Al5W [P6322], (10-10) top surface, current in that plane and perpendicular to [-12-10], single crystal with fully diffuse surfaces; r2SCAN + a Boltzmann size-effect model (remark: not checked against measurements; its bulk resistivity comes from a calculation that missed its lab check); ρ(295 K) of a square wire, w = h = 5 nm 92.6 μΩ cm; ρ(295 K) of a square wire, w = h = 10 nm 52.1 μΩ cm; ρ(295 K) of a square wire, w = h = 20 nm 31.8 μΩ cm
isolated neutral Ar–Sr atom pair, lowest electronic state found, unrestricted calculation; scalar-relativistic Hartree-Fock (remark: unlike r2SCAN's); number of spin-up minus spin-down electrons with the atoms 0.35 Å apart 2; number of spin-up minus spin-down electrons with the atoms 0.9 Å apart 2